Computed values

DFT-PBEsol gives tetragonal Ta3As (I-4) a mean density of states in a window of roughly ±0.4 eV centred on E_F of 0.605 states/eV per atom.